Computed values

hexafluorobutadiene adsorbed on amorphous HfO2 with 6.7 OH per nm², coverage 0.84 per nm², intact / r2SCAN+rVV10 (remark: one small patch, and a learned potential made the glass) / total Bader charge summed over the adsorbate atoms, net of nuclear charge: -0.06 e / shift in the local vacuum level above the surface upon adsorption: -0.11 eV